Calculated properties

crystal; symmetry; case; theory; remark; result
Cr3Ga; Fm-3m, No. 225; -; DFT (r2SCAN); -; magnetic moment 0.74 μB per atom
BaSrN6Cl2; Pm, No. 6; -; N12; -; bulk modulus 38 GPa
Y2TeS; R-3m; -; LDA+SOC; -; "density of states within about 0.2 eV of the Fermi level 0.379 states/eV per atom; mean Fermi velocity 3.609 10⁵ m/s"
NbPt3Zn2; P4/mmm, No. 123; -; DFT (PBEsol); -; volume 14.6 Å³ per atom
RuTi2; I4/mmm, No. 139; -; hybrid DFT (HSE06); -; calculated band gap 0.00 eV
CaGaN; P4/nmm, No. 129; -; DFT (PBEsol); without LO-TO splitting; highest zone-center phonon 705 cm⁻¹
FeB; Cmcm, No. 63; (001)-plane biaxial strain: +2.4%, cell clamped out of plane; MACE-MPA-0 (machine-learned potential); -; lowest optical phonon at the zone centre (negative if imaginary) 184.7 cm⁻¹
Pd4Ag; C2/m, No. 12; -; GAM; -; density of states within about 0.4 eV of the Fermi level 1.627 states/eV per atom